formula & space group & case & method & remark & result \\
\hline
Ni$_{4}$PtMn & P2/m, #10 & - & HSE06 & - & density of states within about 0.4 eV of the Fermi level 0.303 states/eV per atom; spin polarisation near the Fermi level -29.95 %; largest spin moment on one atom 4.158 μB \\
Hf$_{2}$Te$_{5}$Se & Pm, #6 & - & r²SCAN+D3(BJ) & - & density of states within about 0.4 eV of the Fermi level 0.239 states/eV per atom; highest zone-centre vibration of the computed cell 211.0 cm⁻¹; energy of mixing from HfSe3 and HfTe3 in the P21/m structure 10.09 meV/atom \\
NbMg$_{4}$SO$_{4}$ & I4/m, #87 & - & PBEsol & - & density of states within about 0.4 eV of the Fermi level 0.374 states/eV per atom; shear modulus (Hill average) 73.04 GPa; Young's modulus (Hill average) 186.0 GPa; elastic constant C11 249.7 GPa; elastic constant C12 89.07 GPa; elastic constant C13 60.85 GPa \\
Ba$_{2}$F$_{5}$ & Ibam, #72 & - & r²SCAN+SOC & - & density of states within about 0.4 eV of the Fermi level 0.990 states/eV per atom \\
Ga$_{4}$Mg$_{4}$PN$_{3}$ & I4mm, #107 & - & HSE06 & - & density of states within about 0.4 eV of the Fermi level 0.080 states/eV per atom \\
Ti$_{3}$C$_{2}$Ge MAX phase & - & - & mBEEF & - & density of states within about 0.4 eV of the Fermi level 0.307 states/eV per atom \\
Zn$_{2}$Au$_{4}$YLa$_{5}$ & I4mm, #107 & - & LDA & - & density of states within about 0.4 eV of the Fermi level 0.924 states/eV per atom \\
Ba4SbAs & Cmcm & - & PBEsol & - & density of states within about 0.4 eV of the Fermi level 0.698 states/eV per atom; shear modulus (Hill average) 15.12 GPa; Young's modulus (Hill average) 38.08 GPa; highest zone-centre vibration of the computed cell 122.3 cm⁻¹; energy of mixing from Ba2As and Ba2Sb in the I4/mmm structure 13.32 meV/atom; Poisson's ratio (Hill average) 0.260 \\
CrRh2Sn & I4/mmm & +1% uniaxial strain along [110] & rev-vdW-DF2+SOC & - & density of states within about 0.4 eV of the Fermi level 0.644 states/eV per atom; largest spin moment on one atom 2.831 μB; largest orbital moment on one atom, in size 0.022 μB \\
Zn$_{3}$Ir$_{6}$Mo$_{2}$Cr & Cmmm, #65 & - & HSE06 & - & density of states within about 0.4 eV of the Fermi level 0.381 states/eV per atom \\
V$_{2}$ZrN$_{3}$ & P4/mmm, #123 & in the unit cell of ZrTi$_{2}$N$_{3}$ & LDA & - & density of states within about 0.4 eV of the Fermi level 0.894 states/eV per atom; spin polarisation near the Fermi level 8.94 %; largest spin moment on one atom 0.447 μB \\
Ba2EuCaMg2 & I4/mmm & - & r2SCAN & not the ground state & density of states within about 0.4 eV of the Fermi level 1.499 states/eV per atom; spin polarisation near the Fermi level 33.98 %; highest zone-centre vibration of the computed cell 160.1 cm⁻¹; largest spin moment on one atom 7.138 μB; energy of mixing from Ba3CaMg2 and Eu3CaMg2 in the P4/mmm structure 15.77 meV/atom \\
Cr$_{2}$AlY$_{6}$N$_{3}$ & C2/m, #12 & - & HSEsol & not the ground state & density of states within about 0.4 eV of the Fermi level 0.478 states/eV per atom; spin polarisation near the Fermi level -1.95 %; largest spin moment on one atom 4.393 μB; energy of mixing from Y2CrN and Y2AlN in the R-3m structure -7.865 meV/atom \\
TiNb3V2Bi2 & I4mm & - & PBEsol & - & density of states within about 0.4 eV of the Fermi level 0.812 states/eV per atom; shear modulus (Hill average) 42.99 GPa; Young's modulus (Hill average) 117.3 GPa; highest zone-centre vibration of the computed cell 253.5 cm⁻¹; energy of mixing from Ti2VBi and Nb2VBi in the P4/mmm structure -2.306 meV/atom; Poisson's ratio (Hill average) 0.365 \\
Al$_{3}$La & R$\bar{3}$m, #166 & - & HSE06 & - & density of states within about 0.4 eV of the Fermi level 0.298 states/eV per atom \\
AlNb & C2/m, #12 & - & HSE06 & - & density of states within about 0.4 eV of the Fermi level 0.380 states/eV per atom; highest zone-centre vibration of the computed cell 331.2 cm⁻¹ \\
RhP$_{2}$ & P2$_{1}$/c, #14 & in the unit cell of AgP$_{2}$ & PBEsol & - & density of states within about 0.4 eV of the Fermi level 0.641 states/eV per atom \\
Ti$_{2}$S$_{3}$Te & Pmn2$_{1}$, #31 & - & OFR2 & - & density of states within about 0.4 eV of the Fermi level 0.399 states/eV per atom \\
Al$_{3}$RhMg$_{2}$ & P6$_{3}$/mmc, #194 & - & PBEsol & - & density of states within about 0.4 eV of the Fermi level 0.382 states/eV per atom \\
MgLaSc2Pt2 & C2/m & - & HSE12s & - & density of states within about 0.4 eV of the Fermi level 0.640 states/eV per atom \\
Mg3ZnCd & Cm & - & rMS-RPBEl & - & density of states within about 0.4 eV of the Fermi level 0.338 states/eV per atom \\
CdPt$_{2}$Ca$_{2}$ & C2/m, #12 & - & PBEsol & - & density of states within about 0.4 eV of the Fermi level 0.411 states/eV per atom \\
SnGaSe & C2/m, #12 & - & LDA & - & density of states within about 0.4 eV of the Fermi level 0.289 states/eV per atom \\
MoZrSi$_{2}$ & Pmc2$_{1}$, #26 & - & r2SCAN & - & density of states within about 0.4 eV of the Fermi level 0.608 states/eV per atom \\
Au$_{8}$PtNi & P4/m, #83 & - & HISS & doubtful: the average over energy may be far from the value at the Fermi level itself, and can even change the other way & density of states within about 0.4 eV of the Fermi level 0.309 states/eV per atom \\
CoRuYB$_{2}$ & I$\bar{4}$m2, #119 & - & PBEsol & - & density of states within about 0.4 eV of the Fermi level 0.424 states/eV per atom; highest zone-centre vibration of the computed cell 713.9 cm⁻¹ \\
Cd$_{4}$Sr$_{4}$SiGe$_{3}$ & I4mm, #107 & - & HSE06 & - & density of states within about 0.4 eV of the Fermi level 0.171 states/eV per atom \\
Pd$_{4}$ZnSr & Cmmm, #65 & - & PBEsol & - & density of states within about 0.4 eV of the Fermi level 0.502 states/eV per atom; shear modulus (Hill average) 48.04 GPa; Young's modulus (Hill average) 127.0 GPa; highest zone-centre vibration of the computed cell 242.0 cm⁻¹; Poisson's ratio (Hill average) 0.322; longitudinal speed of sound in a polycrystal 4.508 km/s \\
Zn$_{2}$In$_{2}$Ca & Fmmm, #69 & - & LDA & - & density of states within about 0.4 eV of the Fermi level 0.370 states/eV per atom \\
Ag$_{6}$TeS$_{6}$ & R$\bar{3}$m, #166 & - & PBEsol & - & density of states within about 0.4 eV of the Fermi level 0.379 states/eV per atom; shear modulus (Hill average) 14.02 GPa; Young's modulus (Hill average) 39.48 GPa; Poisson's ratio (Hill average) 0.408; longitudinal speed of sound in a polycrystal 3.842 km/s; transverse speed of sound in a polycrystal 1.515 km/s \\
Mn$_{2}$Ba$_{3}$S$_{6}$ & I4/mmm, #139 & - & optB88-vdW & - & density of states within about 0.4 eV of the Fermi level 0.334 states/eV per atom; spin polarisation near the Fermi level 71.28 %; largest spin moment on one atom 3.564 μB \\
NbTa$_{3}$Hf$_{2}$N$_{6}$ & P$\bar{6}$m2, #187 & - & r²SCAN+rVV10 & - & density of states within about 0.4 eV of the Fermi level 0.263 states/eV per atom \\